Simulation summary

When Ag2CdZrSe2Te2 in Fmm2 is calculated with PBEsol, the volume is 29.6 Å³/atom.

When HfZr3Sn2N2 in P3m1, no. 156 is calculated with HSE06, the density of states within about 0.2 eV of the Fermi level is 0.344 states/eV per atom.

We ran mTASK on CsNaZn2P2 in P-3m1, no. 164 and found that its electron effective mass is 0.46 m_e.

When Sc6YGaO12 in R-3, no. 148 is calculated with r2SCAN, the volume is 12.0 Å³/atom.

When Ta5Mo in C2/m, no. 12 is calculated with HSE06 (remark: without LO-TO splitting), the highest zone-center phonon is 220 cm-1.

When MgY3O in Pm-3m is calculated with PBEsol, the volume is 21.8 Å³/atom.

When CsAcSSe in R3m, no. 160 is calculated with PBEsol, the electron effective mass is 0.56 m_e.

We ran LDA on HgZnSe2 in P-4m2, no. 115 (at 6 gigapascals) (remark: doubtful: the gap is so narrow that the bands may be crossed or inverted) and found that its theoretical band gap is 0.08 eV.

We ran r2SCAN on hexagonal lanthanum oxide in P-3m1, no. 164 and found that its formation energy is -3.69 eV/atom. When it is measured, the formation enthalpy is -1794 kJ/mol (A-type).

We ran vdW-DF3-opt2 on Ru2PtNi in Cmmm, no. 65 (biaxial ε∥ = +1.6%, (100) plane) and found that its density of states within about 0.2 eV of the Fermi level is 1.549 states/eV per atom, its mean Fermi velocity is 3.420 10⁵ m/s, its energy relative to the unstrained cell is 8.795 meV/atom and its mean in-plane stress, positive in tension is 6.687 GPa.

When Sn2GeSi in C2, no. 5 (uniaxial strain ε = -1.2% along [100]) is calculated with r2SCAN, the energy relative to the unstrained cell is 1.284 meV/atom and the uniaxial stress, positive in tension is -1.247 GPa.

When Ag2HgSiS2Se2 in Fmm2 is calculated with PET-OMAD-S (machine-learned potential), the lowest optical phonon at the zone centre (negative if imaginary) is 23.26 cm⁻¹.

We ran r2SCAN on CdSc2Se4 in P-42m, no. 111 and found that its volume is 29.8 Å³/atom.

When Mo3Au2 in I4/mmm, no. 139 is calculated with r2SCAN, the density of states within about 0.2 eV of the Fermi level is 0.650 states/eV per atom.

We ran HSE06 on KNa2PO3S in Cm, no. 8 (biaxial ε∥ = -1.5%, (001) plane) and found that its theoretical band gap is 5.51 eV.

We ran SevenNet-l3i5 (machine-learned potential) on PbSe2 in I4/mcm (remark: without LO-TO splitting) and found that its highest zone-center phonon is 228 cm-1.